Calculated properties

Zr3CuAl3Si2 (P-62m) was studied in PET-MAD-S 1.6 (machine-learned potential), where its lowest optical phonon at the zone centre (negative if imaginary) equals -82.88 cm⁻¹.
Ti2Cr (#139) was studied in PET-OMat-S (machine-learned potential), where its lowest optical phonon at the zone centre (negative if imaginary) equals 168.1 cm⁻¹.